Computed values

trigonal Sc6Ga2BAl3N12 (P31m, #157) / PBEsol / me* 0.34 m_0
cubic Hf4Si3GeO16 (P-43m, #215) / PBE / me* 0.69 m_0
rhombohedral In2SeS (R3m, #160) / PBE+D3 / me* 0.10 m_0
triclinic SnGeBi4Te8 (P-1, #2) / LDA / me* 0.11 m_0
tetragonal Ti2CO2 (I-4m2, #119) / PBE+D3(BJ) / me* 0.72 m_0
rhombohedral K6NbSbSe8 (R3, #146) / r2SCAN / me* 0.62 m_0
Ta6NbSbN8O8 (P1) / PBE (remark: doubtful) / me* 1.99 m_0
orthorhombic Ti2GeO6 (C222, #21) / vdW-DF-cx / me* 3.01 m_0
Li4SeSO8 (P-1) / r2SCAN / me* 1.01 m_0
MgGe5O6 (Pmm2) / r²SCAN+rVV10 / me* 0.45 m_0
2H-MoTe2 (P63/mmc), sheet, 2 layers / rev-vdW-DF2 / me* 0.54 m_0
rhombohedral MgScGaO4 (R3m, #160) / r2SCAN / me* 0.44 m_0
monoclinic NaLi2Bi3S6 (C2/m, #12) / optB88-vdW / me* 0.26 m_0
orthorhombic In2Ga3P5 (Imm2, #44) / WC / me* 0.07 m_0
Cs2PbGeCl6 (Fm-3m) / PBE / me* 0.24 m_0
InGa5Al4Sb10 (Pm) / PBEsol (remark: doubtful: the gap is so narrow that the bands may be inverted) / me* 0.02 m_0